Simulation summary

| Compound | Symmetry | System | Functional | Remark | E_f [eV per atom] |
|---|---|---|---|---|---|
| Ta3SbO10 | P4mm, #99 | - | DFT-PBE | - | -2.32 |
| Sr3HfTi2O9 | P4/mmm, #123 | - | DFT-PBE | - | -3.17 |
| Sc3Ga2AlN6 | C2/m, #12 | - | DFT-PBEsol | - | -1.28 |
| VSi4C5 | P3m1, #156 | - | DFT-PBEsol | - | -0.12 |
| WMoN2 | P-6m2, #187 | P-6m2 order with 6% unlike pairs | DFT-PBEsol | - | -0.52 |
| InGaSeTe | R3m | - | DFT (LDA) | - | -0.41 |
| Y2Pd2Pb | P4/mbm | - | PET-OMat-S (machine-learned potential) | - | -0.85 |
| Ru2Ga | Cmmm, #65 | - | DFT-PBE | doubtful: it includes the strain energy of another functional's geometry | 0.16 |
| BaPbSn2O6 | Amm2 | - | optB88-vdW | - | -2.07 |
| HfMnSi | Pnma | - | DFT-PBEsol | - | -0.74 |
| Ti2NbN3 | Cmcm, #63 | - | vdW-DF-cx | - | -1.93 |
| Y10NiIn3 | P63/mmc, #194 | - | DFT-PBE | - | -0.34 |